With RPBE ΔSCF on r²SCAN+rVV10 geometries, we obtain for a surface Ti atom (bonded to 5 N, and to N of the adsorbate; 0.1 Å below the adsorbate-free surface's top heavy atom; one of 2 alike) beside the adsorbed product of the step Hf(NEtMe)4 → Hf(NEtMe)3* + NEtMe* on TiN(100) (clean surface) (coverage 0.86 per nm²) (remark: its lab check passed, but had no case like this; the product may have lower forms) a Ti 2p3/2 binding energy shift relative to the substrate peak of -0.11 eV. With PBEsol ΔSCF on r²SCAN+rVV10 geometries, we obtain for a Ti atom (in Cl3Ti; bonded to 3 Cl, and to 2 Si and 2 Ti of the surface) of reacted TiCl4 (split into Cl3Ti (on Si and Ti) and Cl (on Ti)) on bare, unpassivated (001) surface of the C54 polymorph of TiSi$_2$ (coverage 0.64 per nm²) (remark: its lab check passed, but had no case like this; the thin slab distorts; the surface is metastable, as it has a lower form; other products may be lower; less sure for a transition metal in a compound) a Ti 2p3/2 binding energy shift relative to the substrate peak of 1.00 eV.